Calculated properties

When orthorhombic Mg$_{4}$Sr$_{3}$Ge$_{4}$ in Immm is calculated with r2SCAN, the stiffness coefficient c$_{44}$ is 40.5 GPa, the stiffness coefficient c$_{55}$ is 40.0 GPa and the stiffness coefficient c$_{66}$ is 46.9 GPa.
We ran r2SCAN on hexagonal In$_{3}$NiCa$_{3}$Ge$_{2}$ in P$\bar{6}$2m and found that its stiffness coefficient c$_{11}$ is 113 GPa, its stiffness coefficient c$_{12}$ is 29.4 GPa, its stiffness coefficient c$_{13}$ is 41.1 GPa, its stiffness coefficient c$_{33}$ is 99.5 GPa and its stiffness coefficient c$_{44}$ is 53.9 GPa.
When ScCoSn in Pnma is calculated with r2SCAN, the stiffness coefficient c$_{11}$ is 126 GPa, the stiffness coefficient c$_{12}$ is 52.5 GPa, the stiffness coefficient c$_{13}$ is 58.9 GPa, the stiffness coefficient c$_{22}$ is 179 GPa, the stiffness coefficient c$_{23}$ is 64.2 GPa and the stiffness coefficient c$_{33}$ is 149 GPa.
When monoclinic calcium sulfite in P2$_{1}$/c is calculated with r2SCAN, the stiffness coefficient c$_{11}$ is 84.0 GPa, the stiffness coefficient c$_{12}$ is 40.0 GPa, the stiffness coefficient c$_{13}$ is 43.2 GPa, the stiffness coefficient c$_{22}$ is 169 GPa, the stiffness coefficient c$_{23}$ is 43.7 GPa and the stiffness coefficient c$_{33}$ is 161 GPa.
When GdVO4 in I41/a is calculated with r2SCAN, the stiffness coefficient c$_{16}$ is 25.5 GPa.
We ran r²SCAN+rVV10 on RbTaSiS5 in P-1 and found that its stiffness coefficient c$_{24}$ is -6.9 GPa, its stiffness coefficient c$_{25}$ is 0.8 GPa, its stiffness coefficient c$_{26}$ is -1.8 GPa, its stiffness coefficient c$_{34}$ is -20.6 GPa, its stiffness coefficient c$_{35}$ is 0.5 GPa and its stiffness coefficient c$_{36}$ is -1.0 GPa.
When orthorhombic CrVB$_{2}$ in Amm2 is calculated with r2SCAN, the stiffness coefficient c$_{11}$ is 624 GPa, the stiffness coefficient c$_{12}$ is 176 GPa, the stiffness coefficient c$_{13}$ is 129 GPa, the stiffness coefficient c$_{22}$ is 523 GPa, the stiffness coefficient c$_{23}$ is 164 GPa and the stiffness coefficient c$_{33}$ is 647 GPa.
We ran r2SCAN on Ba2SrCu3F14 in C2/c and found that its stiffness coefficient c$_{46}$ is -1.0 GPa.
We ran r2SCAN on monoclinic IrGe$_{2}$ in C2/m and found that its stiffness coefficient c$_{44}$ is 87.2 GPa, its stiffness coefficient c$_{55}$ is 91.7 GPa, its stiffness coefficient c$_{66}$ is 83.2 GPa, its stiffness coefficient c$_{15}$ is -1.4 GPa, its stiffness coefficient c$_{25}$ is -1.6 GPa and its stiffness coefficient c$_{35}$ is 9.6 GPa.
We ran r²SCAN+U on monoclinic Co$_{2}$LiO$_{4}$ in C2/c and found that its stiffness coefficient c$_{44}$ is 101 GPa, its stiffness coefficient c$_{55}$ is 98.1 GPa, its stiffness coefficient c$_{66}$ is 99.1 GPa, its stiffness coefficient c$_{15}$ is 2.8 GPa, its stiffness coefficient c$_{25}$ is -2.2 GPa and its stiffness coefficient c$_{35}$ is 6.0 GPa.
We ran r2SCAN on monoclinic Co$_{2}$Zr$_{2}$Si in C2/c and found that its stiffness coefficient c$_{44}$ is 42.7 GPa, its stiffness coefficient c$_{55}$ is 46.7 GPa, its stiffness coefficient c$_{66}$ is 76.9 GPa, its stiffness coefficient c$_{15}$ is -18.6 GPa, its stiffness coefficient c$_{25}$ is 9.7 GPa and its stiffness coefficient c$_{35}$ is -0.6 GPa.
We ran r2SCAN on Mg6GaAl in P4/mmm and found that its stiffness coefficient c$_{11}$ is 75.5 GPa, its stiffness coefficient c$_{12}$ is 34.8 GPa, its stiffness coefficient c$_{13}$ is 33.2 GPa, its stiffness coefficient c$_{33}$ is 76.7 GPa, its stiffness coefficient c$_{44}$ is 29.6 GPa and its stiffness coefficient c$_{66}$ is 30.5 GPa.
We ran r2SCAN on tetragonal Pd$_{7}$ScP$_{2}$ in I4/mmm and found that its stiffness coefficient c$_{11}$ is 236 GPa, its stiffness coefficient c$_{12}$ is 154 GPa, its stiffness coefficient c$_{13}$ is 119 GPa, its stiffness coefficient c$_{33}$ is 266 GPa, its stiffness coefficient c$_{44}$ is 55.8 GPa and its stiffness coefficient c$_{66}$ is 46.6 GPa.
When triclinic C$_{8}$H$_{10}$CoN$_{4}$O$_{6}$S$_{2}$ in P$\bar{1}$ is calculated with r²SCAN+rVV10, the stiffness coefficient c$_{44}$ is 22.8 GPa, the stiffness coefficient c$_{55}$ is 17.7 GPa, the stiffness coefficient c$_{66}$ is 26.7 GPa, the stiffness coefficient c$_{14}$ is 0.0 GPa, the stiffness coefficient c$_{15}$ is -7.6 GPa and the stiffness coefficient c$_{16}$ is -24.6 GPa.
We ran r2SCAN on La2InGaO6 in P21/c and found that its stiffness coefficient c$_{11}$ is 278 GPa, its stiffness coefficient c$_{12}$ is 130 GPa, its stiffness coefficient c$_{13}$ is 131 GPa, its stiffness coefficient c$_{22}$ is 234 GPa, its stiffness coefficient c$_{23}$ is 119 GPa and its stiffness coefficient c$_{33}$ is 255 GPa.
When triclinic C$_{13}$H$_{10}$N$_{2}$O$_{4}$ in P$\bar{1}$ is calculated with r²SCAN+rVV10, the stiffness coefficient c$_{45}$ is -0.4 GPa, the stiffness coefficient c$_{46}$ is -0.1 GPa and the stiffness coefficient c$_{56}$ is 1.5 GPa.
We ran r2SCAN on monoclinic Y$_{6}$As$_{5}$S in C2/m and found that its stiffness coefficient c$_{11}$ is 158 GPa, its stiffness coefficient c$_{12}$ is 40.6 GPa, its stiffness coefficient c$_{13}$ is 52.7 GPa, its stiffness coefficient c$_{22}$ is 159 GPa, its stiffness coefficient c$_{23}$ is 53.5 GPa and its stiffness coefficient c$_{33}$ is 146 GPa.
When Cd2ZnSe3 in Imm2 is calculated with r²SCAN+rVV10, the stiffness coefficient c$_{11}$ is 85.7 GPa, the stiffness coefficient c$_{12}$ is 34.2 GPa, the stiffness coefficient c$_{13}$ is 50.1 GPa, the stiffness coefficient c$_{22}$ is 90.1 GPa, the stiffness coefficient c$_{23}$ is 52.2 GPa and the stiffness coefficient c$_{33}$ is 73.7 GPa.
When monoclinic tantalum diarsenide in C2/m is calculated with r2SCAN, the stiffness coefficient c$_{46}$ is 17.3 GPa.
When tetragonal Sn$_{2}$FeCaO$_{6}$ in P4$_{2}$/nmc is calculated with r²SCAN+U, the stiffness coefficient c$_{11}$ is 319 GPa, the stiffness coefficient c$_{12}$ is 120 GPa, the stiffness coefficient c$_{13}$ is 118 GPa, the stiffness coefficient c$_{33}$ is 307 GPa, the stiffness coefficient c$_{44}$ is 84.6 GPa and the stiffness coefficient c$_{66}$ is 85.4 GPa.
We ran r2SCAN on monoclinic AgPS$_{2}$ in C2/c and found that its stiffness coefficient c$_{11}$ is 54.5 GPa, its stiffness coefficient c$_{12}$ is 23.6 GPa, its stiffness coefficient c$_{13}$ is 25.3 GPa, its stiffness coefficient c$_{22}$ is 33.3 GPa, its stiffness coefficient c$_{23}$ is 12.3 GPa and its stiffness coefficient c$_{33}$ is 27.7 GPa.
When tetragonal ZnNi$_{3}$Fe$_{2}$ in P4/mmm is calculated with r2SCAN, the stiffness coefficient c$_{11}$ is 306 GPa, the stiffness coefficient c$_{12}$ is 82.8 GPa, the stiffness coefficient c$_{13}$ is 155 GPa, the stiffness coefficient c$_{33}$ is 265 GPa, the stiffness coefficient c$_{44}$ is 118 GPa and the stiffness coefficient c$_{66}$ is 46.4 GPa.
When PbS in P21/m is calculated with r²SCAN+rVV10, the stiffness coefficient c$_{46}$ is 1.1 GPa.
We ran r²SCAN+U on Ag5Fe2F12 in C2/m and found that its stiffness coefficient c$_{46}$ is 3.9 GPa.